First-principles data

Compound & Case & Functional & Remark & Result \\
\hline
aqueous oxidation of the Si-Si bond of Si(SiH3)(PH2)(OH)-SiH3 (a cluster model of silicon with phosphorus) by H2O2 & stepwise oxidative pathway, 1 M etchant, 3 added explicit waters & ωB97M-V/SMD//B3LYP-D4 & this method missed its lab check; the change with temperature is unreliable & Gibbs energy barrier at 80 °C (largest rise from the reactants or any minimum reached first) 120.7 kJ/mol; log10 of the Eyring rate per bond in s⁻¹ (80 °C, 1 mol/L of etchant) -5.0 \\
gas-phase reaction Ru(hfac)2(CO)2 + NH3 → Ru(NH2)(hfac)(CO)2 + Hhfac & hfac: hexafluoroacetylacetonato & ωB97M(2)//PBE0-D3(BJ) & not checked against measurements & reaction enthalpy at 298 K 158.7 kJ/mol \\
Ti grown pseudomorphically on Nb(110) & - & r2SCAN+rVV10 & - & lower principal misfit strain (positive if stretched) (against its own hcp (0001)) -8.2 %; higher principal misfit strain (positive if stretched) (against its own hcp (0001)) 12.5 %; biaxial misfit strain (positive if stretched) (against bcc (110) at the same volume per atom) 1.3 % \\
clean W(110) surface & Mo(C6H6)2 adsorbed on a full inhibitor layer of acetic acid (bound by AcOH → C2H3O2* + ½ H2; 7.4 per nm²), less one molecule per cell,, cell footprint 1.48 nm² & transition-state theory on optB88-vdW//r2SCAN+rVV10 & not checked against measurements; a structure isn't fully relaxed; with estimated vibrations & log10 of the rate constant of molecular desorption in s⁻¹ (150 °C) 12.2; log10 of the rate constant of molecular desorption in s⁻¹ (250 °C) 13.0 \\
H interstitial in amorphous Ga$_{2}$O$_{3}$ & E$_{F}$ at the CBM, referenced to ½H$_{2}$ & HSE06 (relaxed in HSE06) & a learned potential made the glass; the activation energy is too high, to judge by measurements & standard deviation over samples of the lowest formation energy plus long-range migration barrier (charge +1) 0.08 eV \\
Si(100)-(2×1), with one Cl on each dimer atom & etch step (*Si)SiCl3 + Cl(g) → *Si• + SiCl4(g) (Cl• breaking the last Si-Si back bond; once the site has reacted with 2 Cl2; Ge in place of one of the site's Si neighbours), 1.18 nm² cell & HSE06-D3(BJ)//r2SCAN+rVV10 with a CCSD(T) cluster correction & this method missed its lab check on barriers; a lower path may exist; includes the strain of a crowded layer; semilocal DFT tends to lower or remove radicals' barriers & activation barrier (from the adsorbed state) 0.73 eV \\
near-surface C out-diffusion in C54-TiSi$_{2}$(111) (Si-terminated) & axes a < b < c, 1.5 C atoms/nm², from its most stable site 2.15 to 4.3 Å deep to that up to 2.15 Å deep & RPBE on rescaled rev-vdW-DF2 geometries & not checked against measurements; the clean surface is partly reconstructed & overall barrier (without zero-point energy) 0.43 eV \\
the gas-phase dissociative electron attachment e⁻ + MoHCl4 → MoHCl3⁻ + Cl & - & PBE0-D3(BJ)//ωB97X-D3(BJ) & not checked against measurements & thermochemical threshold energy at 0 K -0.07 eV \\
gaseous AsH(SiMe3) & name: hydrido(trimethylsilyl)arsenic & ωB97M-V//ωB97X-D3(BJ) & not checked against measurements & adiabatic electron affinity 1.54 eV \\
the gas-phase dissociative electron attachment e⁻ + In(OSiH3) → In⁻ + SiH3O & - & ωB97M-V//ωB97X-D3(BJ) & not checked against measurements; an atom's spin-orbit lowering may be too small & thermochemical threshold energy at 0 K 4.14 eV \\
H adsorbed on clean diamond C(100)-2×1 with unbuckled dimers, 23.7 atoms/nm² & simulation cell with a 1.01 nm² cross-section parallel to the surface & r2SCAN+rVV10 & a rebuilt layer, which a real surface needn't reach; r2SCAN+rVV10's magnetism here may be an artefact; this method missed its lab check on level shifts & highest occupied level of the slab (relative to vacuum) -4.16 eV; lowest unoccupied level of the slab (relative to vacuum) -0.49 eV \\
(100) 180° domain wall in tetragonal PbTi$_{0.917}$Zr$_{0.083}$O$_{3}$ & single random configuration of 180 sites & LDA on r2SCAN+rVV10 geometries & not checked against measurements; the walls aren't all flat; may not be converged with the cell's length & mean barrier for the wall to move one step, held flat 110 mJ/m² \\
polar orthorhombic (Pca21) Hf0.5Zr0.5O2 with In on 12.5% of the cation sites and Nb on 12.5% of the cation sites & stress-free, one quasi-random Hf12Zr12In4Nb4O64 cell, single domain, axis 1 the long one and 3 along the polarization as counted from fluorite & r2SCAN+rVV10 & not checked against measurements & piezoelectric constant d33 -2.5 pm/V; piezoelectric constant d31 -6.4 pm/V; piezoelectric constant d32 -2.0 pm/V; piezoelectric constant d15 -4.6 pm/V; piezoelectric constant d24 7.9 pm/V; piezoelectric constant d33,f of a clamped film (along c) -4.79 pm/V \\
AlO* → Al* + O* on Ru(0001) & - & rev-vdW-DF2 & this method puts whole depositions too far uphill & reaction energy (each species adsorbed separately) -0.17 eV \\
polar orthorhombic (Pca21) Hf$_{0.5}$Zr$_{0.5}$O$_{2}$ with Eu on 18.8% of the cation sites and compensating vacancies on 4.69% of the O sites & no applied stress, one SQS realization with cell contents Hf$_{13}$Zr$_{13}$Eu$_{6}$O$_{61}$ & r2SCAN+rVV10 & the polar phase is strongly distorted; a more distorted form of the stress-free polar phase is lower & effective coordination number of Eu 6.7; mean bond length of Eu 2.327 Å; effective coordination number of Hf 6.5; mean bond length of Hf 2.124 Å; effective coordination number of Zr 6.3; mean bond length of Zr 2.136 Å \\
α-Al$_{2}$O$_{3}$(0001) (hydroxylated, bridging OH: 15.3 nm⁻²) & band of the symmetric Si-H stretch of SiH3 bonded to O (one mode per cell) at the reacting site after the step O-H* + SiH3(NSi2H6) → O-SiH3* + disilazane, cell covering 1.4 square nanometres & DFT-PBEsol & not checked against measurements; the product may have lower forms; rough, from few k-points & infrared intensity (per cell, summed over both in-plane directions) 74 km/mol \\
pair of neutral Cr and Os atoms in vacuum & lowest electronic state found, interaction energy divided by the bare nuclear Coulomb repulsion & scalar-relativistic r2SCAN & not checked against measurements; lacks spin-orbit coupling, which matters here & screening function (1.6 Å apart) 8.27e-05; screening function (1.8 Å apart) -9.68e-05; screening function (2 Å apart) -0.000159 \\
an O vacancy in amorphous InGaZnO4 (cooled at 270 K/ps) & 168-atom sample no. 8, Fermi level at the conduction band minimum, against ½O2 & HISS & a learned potential made the glass; not checked against measurements; corrected for the glass's own relaxation & formation energy at the most stable site (charge +2) 3.66 eV \\
pseudomorphic Au on Zn(0001) & 1 monolayer & r2SCAN+rVV10 & - & work function 4.94 eV; shortest distance from the first layer to substrate Zn 2.82 Å; Bader charge per atom of the first layer -0.09 e; magnitude of the top layer's Hirshfeld spin moment per atom 0.00 μB; top layer's d-band centre relative to the Fermi level -4.46 eV \\
In-Ga-Zn oxide (amorphous, 4:2:3 metal atomic ratio) & In atom (neighbours O at 2.04, 2.18, 2.20, 2.24, 2.31 and 2.31 Å; nearest metal Zn at 3.18 Å; 5.31 Å from the defect) at an O vacancy (charge +1; the missing O was bonded to 1 In, 1 Ga and 1 Zn; nearest metals Ga at 1.9 Å, Zn at 2.3 Å, In at 2.6 Å, Zn at 3.0 Å and In at 3.5 Å) & DFT (r2SCAN) & a learned potential made the glass; it may ionize in a larger cell; this form is never the stable one in HSE06 & net s spin on the atom (in its PAW sphere) 0.003 electrons; net p spin on the atom (in its PAW sphere) 0.002 electrons; net d spin on the atom (in its PAW sphere) 0.001 electrons \\
gaseous MoOI2 & name: diiodooxomolybdenum & ωB97M-V//ωB97X-D3(BJ) & - & Mo 4d share of the extra electron's orbital in the relaxed anion 79 %; Mo 5s share of the extra electron's orbital in the relaxed anion 15 %; root-mean-square radius of the extra electron's orbital in the relaxed anion 1.5 Å \\
TiN(111) with a mixed O/OH termination (O:OH = 2:1) filling all sites of the next N layer & surface O atom (bonded to 3 Ti, and to Ga of the adsorbate; level with the adsorbate-free surface's top heavy atom) beside intact adsorbed GaEt3, surface coverage 1.08 nm⁻² & PBEsol ΔSCF on r2SCAN+rVV10 geometries & its lab check passed, but had no case like this; an idealized termination & core-level O 1s binding energy (from the Fermi level, calibrated to one measured line) 530.66 eV \\
gas-phase ligand exchange between RhCl3 and Al(C2H5)3 to form Rh(C2H5)Cl2 and Al(C2H5)2Cl & - & transition-state theory with Eckart tunneling on PBE0-D3(BJ)//ωB97X-D3(BJ) & not checked against measurements; in ωB97M-V at 300 °C it's limited by collisions, so only an upper bound; a ground state's spin is unsure; overstated, as the saddle lies below the reactants; the pair may be trapped as a complex & log10 of the rate constant in cm³ molecule⁻¹ s⁻¹ (100 °C, high-pressure limit) -9.6; log10 of the rate constant in cm³ molecule⁻¹ s⁻¹ (200 °C, high-pressure limit) -9.5; log10 of the rate constant in cm³ molecule⁻¹ s⁻¹ (300 °C, high-pressure limit) -9.5; log10 of the rate constant in cm³ molecule⁻¹ s⁻¹ (400 °C, high-pressure limit) -9.5 \\
WCl$_{5}$ on amorphous SiO$_{2}$ with 4.1 OH/nm² & molecular adsorption, coverage 0.69 nm⁻² & r2SCAN+rVV10 & this method missed its lab check; one small patch, and a learned potential made the glass; the surface is metastable, as it has a lower form & adsorption energy (negative if bound) -1.14 eV \\
breaking of the Si-O bond in a cluster model of SiO$_{2}$, Si(OSiH$_{3}$)$_{2}$F-OSiH$_{3}$, on reaction with HCl in the aqueous phase & 3 further explicit waters, etchant at 1 mol/L, its parts already together, a second alternative to the lowest path found, associative path & ωB97M-V/C-PCM//B3LYP-D4 & this method missed its lab check & Gibbs energy barrier at 25 °C (largest rise from the reactants or any minimum reached first) 94.3 kJ/mol \\
splitting of chemisorbed SiCl$_{3}$CH$_{3}$ into adsorbed SiCl$_{2}$CH$_{3}$ and a chlorine adatom on Si-terminated WSi$_{2}$(112) with the tetragonal structure & - & r2SCAN+rVV10//rev-vdW-DF2 & not checked against measurements & reaction energy (each species adsorbed separately) -1.46 eV \\
In-Ga-Zn oxide (amorphous, 2:1:1 metal atomic ratio) & Ga atom (bonded to 4 O; to 5 O without the defect; 2.18 Å from the defect) at an O vacancy (charge +2; the missing O was bonded to 1 In, 2 Ga and 1 Zn; nearest metals Ga at 2.1 Å, Ga at 2.2 Å, In at 2.7 Å, Ga at 3.0 Å and Zn at 3.1 Å) & DFT (r2SCAN) & such values missed their lab check; a learned potential made the glass; includes a lasting rearrangement of the glass & quadrupole coupling C_Q of ⁷¹Ga 32.9 MHz; field-gradient asymmetry η 0.22 \\
SiHCl$_{3}$_ads → SiCl$_{3}$_ads + H_ads on silicon-terminated Mo$_{3}$Si(110) & - & RPBE//rev-vdW-DF2 & not checked against measurements & reaction energy (each species adsorbed separately) -0.56 eV \\
Cl adatom on freestanding monolayer 1T-SnS$_{2}$ & - & rev-vdW-DF2 & such values missed their lab check & transition level above valence band (+1/-1) 1.14 eV; transition level below conduction band (+1/-1) 0.35 eV; transition level relative to the vacuum level (+1/-1) -5.81 eV \\
pair of neutral F and Fe atoms in vacuum & lowest-energy state found, zero impact parameter, as a function of c.m. collision energy & scalar-relativistic r2SCAN & not checked against measurements & distance of closest approach (at 1 eV) 1.292 Å; distance of closest approach (at 3 eV) 1.248 Å; distance of closest approach (at 10 eV) 1.144 Å; distance of closest approach (at 30 eV) 0.987 Å; distance of closest approach (at 100 eV) 0.755 Å; distance of closest approach (at 300 eV) 0.564 Å \\
splitting of a free InFI$_{2}$ molecule into neutral InFI and I fragments & - & ωB97M-V//ωB97X-D3(BJ) & not checked against measurements & bond dissociation energy at 0 K 2.50 eV \\
Pca2₁ HfO$_{2}$ with Gd on 6.25% and Ta on 6.25% of the cation sites & no applied stress, one SQS realization with cell contents Hf$_{28}$Gd$_{2}$Ta$_{2}$O$_{64}$ & DFT (LDA) & not checked against measurements & Hill bulk modulus 232 GPa; Hill shear modulus 115 GPa \\